Simulation summary

r2SCAN+U shifted to the HSE06 gap predicts that AgCoPtO4 (space group Imma) has a real part of the refractive index for E ∥ a at 589 nm of 2.80, an index of refraction for b-polarized light (589 nm) of 3.04 and an index of refraction along c at a wavelength of 589 nm of 2.99.

DFT-r2SCAN gives Pd6GaGe (space group I-42m) a Ge 4s orbital occupancy per atom of 1.4, a mean energy of the filled germanium 4s states measured from the Fermi level of -9.05 eV, a Ge 4p orbital occupancy per atom of 2.5 and a mean energy of the filled germanium 4p states measured from the Fermi level of -4.40 eV.

r2SCAN+rVV10 gives Na2LiTlBr4 (space group Cmcm) an enthalpy of formation of -1.55 eV/atom.

r2SCAN+rVV10 predicts that KGeBr3 (space group P21/m) has a K-site V_zz of -0.69 ×10²¹ V/m², a quadrupole asymmetry parameter for potassium of 0.15, a magnitude of the K quadrupole coupling constant of 1.00 MHz, a highest K NQR frequency of 0.503 MHz, a Ge-site V_zz of -8.40 ×10²¹ V/m² and a quadrupole asymmetry parameter for germanium of 0.08.

DFT-r2SCAN predicts that CaPd7Ge2 (space group I4/mmm) has an enthalpy of formation of -0.53 eV/atom.

DFT-r2SCAN predicts that Ba2PtZn2 (space group C2/m) has a Ba 5p orbital occupancy per atom of 6.0, a mean energy of the filled barium 5p states measured from the Fermi level of -14.07 eV, a Pt 5d orbital occupancy per atom of 9.5, a mean energy of the filled platinum 5d states measured from the Fermi level of -2.98 eV, a Zn 3d orbital occupancy per atom of 10 and a mean energy of the filled zinc 3d states measured from the Fermi level of -7.45 eV.

DFT-r2SCAN gives NdNi2Sn2 (space group P4/nmm) a Bader partial charge averaged over Nd sites of 1.56 e, a Bader partial charge averaged over Ni sites of -0.62 e and a Bader partial charge averaged over Sn sites of -0.16 e.

r2SCAN+U predicts that Rb2Nb6VCl18 (space group R-3) has a Rb 4p orbital occupancy per atom of 6.0, a DOS-weighted average of E − E_VBM over occupied Rb 4p states of -11.17 eV, a Nb 4d orbital occupancy per atom of 3.8, a DOS-weighted average of E − E_VBM over occupied Nb 4d states of -3.08 eV, a V 3d orbital occupancy per atom of 3.5 and a DOS-weighted average of E − E_VBM over occupied V 3d states of -0.95 eV.

r2SCAN+U gives FeTiWO6 (space group P42nm) a Fe-site V_zz of 16.7 ×10²¹ V/m², a quadrupole asymmetry parameter for iron of 0.34, a Ti-site V_zz of -0.81 ×10²¹ V/m², a quadrupole asymmetry parameter for titanium of 0.19, a magnitude of the Ti quadrupole coupling constant of 4.81 MHz and a highest Ti NQR frequency of 1.03 MHz.

r2SCAN+U predicts that LiCu2UCl8 (space group P-1) has an electron DOS effective mass of 3.0 m0, a conduction band effective density of states N_c at room temperature of 1.3e+20 per cm³, a separation between the lowest conduction band and the next one of the same spin of 1.19 eV, an opposite-spin CB edge relative to the overall CB minimum of 2.26 eV, a m_h of 4.0 m0 and a m*_DOS,h of 4.0 m0.

r2SCAN+rVV10 predicts that C6H9Cl3O (space group P21/c) has a minimum carbon–hydrogen bond distance d_min of 1.09 Å, a minimum carbon–oxygen bond distance d_min of 1.22 Å and a minimum carbon–chlorine bond distance d_min of 1.77 Å.

DFT-r2SCAN predicts that Ca2Cu5Al12 (space group R-3m) has a Re ε_r at 633 nm wavelength of -18 and an absorptive part ε_2 of the complex permittivity for 633 nm light of 33.

DFT-r2SCAN gives Zr3Ni4Ge2Si2 (space group Immm) a single-crystal elastic constant C44 of 106 GPa, a single-crystal elastic constant C55 of 102 GPa and a single-crystal elastic constant C66 of 131 GPa.

DFT-r2SCAN gives ScMg4Ag (space group P4/mmm) a Sc 3d orbital occupancy per atom of 2.1, a mean energy of the filled scandium 3d states measured from the Fermi level of -0.82 eV, an Ag 4d orbital occupancy per atom of 9.9 and a mean energy of the filled silver 4d states measured from the Fermi level of -5.41 eV.

r2SCAN+U gives Sr3Mn2ScO9 (space group P-3m1) an ε″ (interband, 3 eV) of 3.9 and an ε″ (interband, 5 eV) of 2.9.

DFT-r2SCAN predicts that Mg2CuAg5 (space group Pbam) has a hyperbolic bandwidth of 0.00 eV and a ⟨ε_2^inter⟩ (800–2500 nm) of 4.0.